Computed values

crystal  symmetry  case  theory  remark  result
KB6  Pm-3m  -  DFT-PBEsol  -  logarithmic mean energy of the phonons that couple 67.7 meV; product of λ and the phonons' mean square energy 1852 meV²
NbBiS2  P63/mmc  wavelength: 633, thickness: 10  DFT-PBEsol  -  yellowness b* -2; chroma C* 5; share of sunlight that a flat surface absorbs 46 %; transmittance of daylight through a film 10 nm thick 37 %; width of the hyperbolic range of photon energy 0.54 eV; contrast of the reflectance between polarisations at 633 nm 17 points
metaboric acid (HBO2)  Pc  -  DFT (r2SCAN)  -  net moment 0.0 μB per atom
LuSI  Pmmn  -  DFT (r2SCAN)  -  hole mass in the heaviest direction 1.27 mₑ; density-of-states mass of the holes 0.73 mₑ; holes' distance to the next band at their edge 0.25 eV; holes' least distance to the next band, among the states near their edge 0.19 eV
KScSe2  R-3m  -  DFT (r2SCAN)  -  density 3.85 g/cm³; energy above competing phases -131 meV/atom; cohesive energy 4.36 eV/atom
GaGeO2(PO4)  P1  -  the Bethe-Salpeter equation (on r²SCAN's bands)  -  binding energy of the lowest singlet exciton by the Bethe-Salpeter equation 1.186 eV; height of the first bright exciton above the lowest singlet 0.000 meV; total oscillator strength of the first bright exciton 0.39 per nm³; height of the lowest singlet exciton above the lowest triplet 400.7 meV
Sc3AsO6  P-3  -  r²SCAN+D4  without LO-TO splitting  top optical phonon 780 cm⁻¹
W2BaP2  I4/mmm  -  r²SCAN, from the optical spectrum  -  plasma energy of the free electrons 3.00 eV
zirconium tetrachloride (ZrCl4)  Pca21  -  HSE06 with spin-orbit coupling  -  spin splitting at the conduction edge in HSE06 0.000 meV; band gap with spin-orbit coupling in HSE06 4.90 eV; share of the valence edge's spins on one axis in HSE06 100 %; spin splitting at the valence edge in HSE06 5 meV; Rashba coefficient of the valence edge in HSE06 0.06 eV Å; excess of the least direct gap over the band gap with spin-orbit coupling in HSE06 0.00 eV
La6SnSb  Fm-3m  element: La  DFT-PBE  -  field gradient Vzz at La 10.31 10²¹ V/m²; asymmetry η of the gradient at La 0.38; quadrupole coupling of ¹³⁹La 51.33 MHz; frequency of ¹³⁹La's highest NQR line 10.84 MHz
Bi2NaK  P4/mmm  -  r²SCAN+rVV10  -  spin polarisation of the current, negative for the minority spin 0.0 %
In2SbTe2  I4/mmm  -  DFT (r2SCAN)  -  net moment 0.0 μB per atom